Calculated properties

When the Pt-Cu compound Pt3Cu [I4/mmm] is calculated with r2SCAN, the basal-plane ρ_e-ph at 300 K is 21.35 μΩ·cm, the phonon-induced electrical resistivity in the c direction at 300 K is 32.90 μΩ·cm, the EPC constant λ is 0.574 and the electron mean free path (EMFP) at 300 K is 5.015 nm.
We ran r2SCAN on ScHf2N3 [P-3m1] and found that its basal-plane ρ_e-ph at 300 K is 14.07 μΩ·cm, its phonon-induced electrical resistivity in the c direction at 300 K is 16.01 μΩ·cm, its EPC constant λ is 0.608 and its electron mean free path (EMFP) at 300 K is 6.838 nm.
When the Sc-Ti compound ScTi5 [P-62m] (keeping the ScHf5 lattice) is calculated with PBEsol (remark: doubtful), the basal-plane ρ_e-ph at 300 K is 183.0 μΩ·cm, the phonon-induced electrical resistivity in the c direction at 300 K is 275.5 μΩ·cm, the EPC constant λ is 1.020 and the electron mean free path (EMFP) at 300 K is 0.925 nm.
When Pt2Zn2Si (platinum zinc silicide) [P-3m1] (keeping the Pt2Zn2Ge lattice) is calculated with PBEsol, the basal-plane ρ_e-ph at 300 K is 11.72 μΩ·cm, the phonon-induced electrical resistivity in the c direction at 300 K is 21.93 μΩ·cm, the EPC constant λ is 0.458 and the electron mean free path (EMFP) at 300 K is 8.238 nm.
When the W-Ag compound WAg5 [R32] is calculated with r2SCAN, the basal-plane ρ_e-ph at 300 K is 118.1 μΩ·cm, the phonon-induced electrical resistivity in the c direction at 300 K is 68.45 μΩ·cm, the EPC constant λ is 0.652 and the electron mean free path (EMFP) at 300 K is 2.259 nm.
We ran r2SCAN on ordered Zr0.5Hf0.5GeSb [P4mm] and found that its basal-plane ρ_e-ph at 300 K is 16.65 μΩ·cm, its phonon-induced electrical resistivity in the c direction at 300 K is 68.14 μΩ·cm, its EPC constant λ is 0.367 and its electron mean free path (EMFP) at 300 K is 9.038 nm.
We ran r2SCAN on ZrWN2 [P-6] and found that its basal-plane ρ_e-ph at 300 K is 40.20 μΩ·cm, its phonon-induced electrical resistivity in the c direction at 300 K is 61.21 μΩ·cm, its EPC constant λ is 0.342 and its electron mean free path (EMFP) at 300 K is 9.194 nm.
We ran PBEsol on the Ti-W-Al compound TiWAl [I4mm] (remark: doubtful) and found that its basal-plane ρ_e-ph at 300 K is 67.46 μΩ·cm, its phonon-induced electrical resistivity in the c direction at 300 K is 202.7 μΩ·cm, its EPC constant λ is 0.931 and its electron mean free path (EMFP) at 300 K is 1.439 nm.
When HfTi2VN4 (hafnium titanium vanadium nitride) [P3m1] is calculated with r2SCAN, the basal-plane ρ_e-ph at 300 K is 130.8 μΩ·cm, the phonon-induced electrical resistivity in the c direction at 300 K is 56.53 μΩ·cm, the EPC constant λ is 0.876 and the electron mean free path (EMFP) at 300 K is 1.904 nm.
When HfWRuC [P-6m2] is calculated with r2SCAN, the basal-plane ρ_e-ph at 300 K is 26.00 μΩ·cm, the phonon-induced electrical resistivity in the c direction at 300 K is 104.3 μΩ·cm, the EPC constant λ is 0.522 and the electron mean free path (EMFP) at 300 K is 4.260 nm.
When Zr3ZnPtNiAl3 [P-6] is calculated with PBEsol (remark: doubtful), the basal-plane ρ_e-ph at 300 K is 539.5 μΩ·cm, the phonon-induced electrical resistivity in the c direction at 300 K is 89.56 μΩ·cm, the EPC constant λ is 0.495 and the electron mean free path (EMFP) at 300 K is 2.220 nm.
When MoRuNi2 [I4/mmm] is calculated with r2SCAN, the basal-plane ρ_e-ph at 300 K is 40.69 μΩ·cm, the phonon-induced electrical resistivity in the c direction at 300 K is 39.47 μΩ·cm, the EPC constant λ is 1.044 and the electron mean free path (EMFP) at 300 K is 2.015 nm.
When the Hf-Li-Zn compound HfLiZn [P-6m2] is calculated with r2SCAN, the basal-plane ρ_e-ph at 300 K is 158.5 μΩ·cm, the phonon-induced electrical resistivity in the c direction at 300 K is 25.55 μΩ·cm, the EPC constant λ is 1.133 and the electron mean free path (EMFP) at 300 K is 2.702 nm.
We ran PBEsol on TiVP [P-62m] (remark: doubtful) and found that its basal-plane ρ_e-ph at 300 K is 207.1 μΩ·cm, its phonon-induced electrical resistivity in the c direction at 300 K is 92.54 μΩ·cm, its EPC constant λ is 0.855 and its electron mean free path (EMFP) at 300 K is 1.186 nm.
When the Pt-Cu-Al compound PtCuAl4 [R-3m] is calculated with r2SCAN, the basal-plane ρ_e-ph at 300 K is 6.550 μΩ·cm, the phonon-induced electrical resistivity in the c direction at 300 K is 7.973 μΩ·cm, the EPC constant λ is 0.365 and the electron mean free path (EMFP) at 300 K is 14.26 nm.
When CaNiSiGe2 [I4mm] (on the lattice of CaPtSiGe2) is calculated with r2SCAN, the basal-plane ρ_e-ph at 300 K is 23.25 μΩ·cm, the phonon-induced electrical resistivity in the c direction at 300 K is 32.51 μΩ·cm, the EPC constant λ is 0.552 and the electron mean free path (EMFP) at 300 K is 6.278 nm.